formula  space group  system  functional  remark  result
HfPdGa  P-62c  -  GGA-PBEsol  -  density of states within about 0.4 eV of the Fermi energy 0.433 states/eV per atom
ZrNbSi<sub>2</sub>As<sub>2</sub>  P4mm  -  r2SCAN meta-GGA  -  density of states within about 0.4 eV of the Fermi energy 0.264 states/eV per atom
AgBrCl  -  neutral Cl monovacancy in a sheet, 36 atoms/cell  HSE06 hybrid DFT  doubtful: the run may have ended in a false, metastable or unconverged electronic or spin state  density of states within about 0.4 eV of the Fermi energy 0.649 states/eV per atom
IrAl3  P63/mmc  Hg substituting for Al (3-fold site), 1.85% Hg  GGA-PBEsol  -  density of states within about 0.4 eV of the Fermi energy 0.213 states/eV per atom
A15 V<sub>3</sub>Si  -  Ru substitutional on vanadium, on 1 of 24 sublattice sites  optB88-vdW  -  density of states within about 0.4 eV of the Fermi energy 1.168 states/eV per atom
RhPd<sub>2</sub>Cu<sub>5</sub>  Fmmm  -  r2SCAN meta-GGA  -  density of states within about 0.4 eV of the Fermi energy 0.865 states/eV per atom
ScHf<sub>5</sub>N<sub>6</sub>  C2/m  -  HSE06 hybrid DFT  -  density of states within about 0.4 eV of the Fermi energy 0.252 states/eV per atom
Pd<sub>4</sub>Ni  I4/m  -  GGA-PBEsol  -  density of states within about 0.4 eV of the Fermi energy 1.542 states/eV per atom; spin polarisation in the vicinity of the Fermi level -38.74 %; maximum atom-resolved spin moment 0.936 μB
Sc2SeS  R3m  neutral C interstitial, 52-atom cell  SOGGA  doubtful: the average over energy may be far from the value at the Fermi level itself, and can even change the other way  density of states within about 0.4 eV of the Fermi energy 0.333 states/eV per atom
Sc<sub>3</sub>Ru<sub>3</sub>Ge<sub>2</sub>Si  P-62m  -  GGA-PBEsol  -  density of states within about 0.4 eV of the Fermi energy 0.328 states/eV per atom
delafossite PtCoO<sub>2</sub>  -  Cu substitutional on Pt, on 1 of 7 sublattice sites  GGA-PBEsol  doubtful: the average over energy may be far from the value at the Fermi level itself, and can even change the other way  density of states within about 0.4 eV of the Fermi energy 0.269 states/eV per atom
Ge<sub>2</sub>SiC  R3m  Ga substitutional on Si (next to 3 C and 1 Si), 25% Ga doping  SCAN  -  density of states within about 0.4 eV of the Fermi energy 0.148 states/eV per atom
Co<sub>10</sub>NiCu  P3m1  Ru substitutional on Co (site 2 of 10), 10% Ru doping  GGA-PBEsol  -  density of states within about 0.4 eV of the Fermi energy 1.020 states/eV per atom; spin polarisation in the vicinity of the Fermi level -38.56 %; total magnetization of the cell 14.31 μB; maximum atom-resolved spin moment 1.696 μB
AgInTe<sub>2</sub>  Pmn2<sub>1</sub>  -  BEEF-vdW  -  density of states within about 0.4 eV of the Fermi energy 0.103 states/eV per atom
Nb<sub>2</sub>Cu<sub>3</sub>Al  P6<sub>3</sub>/mmc  -  BLYP  -  density of states within about 0.4 eV of the Fermi energy 1.153 states/eV per atom; maximum atom-resolved spin moment 0.002 μB
Ca<sub>3</sub>Mg<sub>7</sub>Ag<sub>4</sub>  C2/m  neutral Mg self-interstitial, 42 atoms/cell  HSE06 hybrid DFT  -  density of states within about 0.4 eV of the Fermi energy 0.445 states/eV per atom
Y<sub>3</sub>Ag<sub>2</sub>Si<sub>4</sub>  C2/m  Al substitutional on Si (next to 2 Ag and 1 Si), on 1 of 12 sublattice sites  HSE12  -  density of states within about 0.4 eV of the Fermi energy 0.279 states/eV per atom
Mg2Ag5Cu  Pbam  -  GGA-PBEsol  -  density of states within about 0.4 eV of the Fermi energy 0.290 states/eV per atom
Hf<sub>5</sub>Pd<sub>3</sub>  P4/mmm  Pt substitutional on Pd (site 1 of 2), on 1 of 12 sublattice sites  r2SCAN meta-GGA  -  density of states within about 0.4 eV of the Fermi energy 0.712 states/eV per atom
BaSrNi2Pb6  Amm2  -  SCAN  -  density of states within about 0.4 eV of the Fermi energy 0.435 states/eV per atom
TaPd<sub>7</sub>  C2/m  Au substitutional on Pd (next to 8 Pd and 4 Ta), on 1 of 28 sublattice sites  vdW-DF3-opt1  -  density of states within about 0.4 eV of the Fermi energy 0.579 states/eV per atom
RuPb<sub>2</sub>  I4/mcm  -  r²SCAN+rVV10  -  density of states within about 0.4 eV of the Fermi energy 0.796 states/eV per atom
A15 Ti<sub>3</sub>Pt  -  Zn substitutional on Ti, on 1 of 24 sublattice sites  r2SCAN meta-GGA  -  density of states within about 0.4 eV of the Fermi energy 1.088 states/eV per atom
BaPtP<sub>2</sub>  P2/m  neutral P monovacancy, 32 atoms/cell  GGA-PBEsol  -  density of states within about 0.4 eV of the Fermi energy 0.203 states/eV per atom
TaCo<sub>8</sub>  I4/mmm  -  r2SCAN meta-GGA  -  density of states within about 0.4 eV of the Fermi energy 0.942 states/eV per atom; spin polarisation in the vicinity of the Fermi level -61.22 %; maximum atom-resolved spin moment 1.693 μB
MgSc2InN  P4/mmm  neutral In vacancy, 30-atom cell  MS-PBEl  -  density of states within about 0.4 eV of the Fermi energy 0.367 states/eV per atom
Ta7Ni6  R-3m  -  HSE06 hybrid DFT  -  density of states within about 0.4 eV of the Fermi energy 0.624 states/eV per atom
UNI  -  sheet  LDA+U  doubtful  density of states within about 0.4 eV of the Fermi energy 0.064 states/eV per atom; spin polarisation in the vicinity of the Fermi level 99.72 %
L12 FePd<sub>3</sub>  -  Bi substitutional on Fe, on 1 of 8 sublattice sites  r²SCAN+rVV10  -  density of states within about 0.4 eV of the Fermi energy 0.692 states/eV per atom; spin polarisation in the vicinity of the Fermi level -41.24 %; total magnetization of the cell 31.54 μB; maximum atom-resolved spin moment 3.614 μB
Zr<sub>2</sub>Ir<sub>3</sub>In<sub>2</sub>  R-3m  neutral Ir monovacancy (11-fold site), 28 atoms/cell  vdW-DF3-opt1  -  density of states within about 0.4 eV of the Fermi energy 0.430 states/eV per atom
SnPt<sub>4</sub>Se<sub>10</sub>  P-3m1  -  optB88-vdW  -  density of states within about 0.4 eV of the Fermi energy 0.202 states/eV per atom
LuCu2O4  I41/a  neutral F interstitial, 28-atom cell  GGA-PBEsol  -  density of states within about 0.4 eV of the Fermi energy 0.354 states/eV per atom; spin polarisation in the vicinity of the Fermi level 16.83 %; total magnetization of the cell 2.102 μB; maximum atom-resolved spin moment 0.218 μB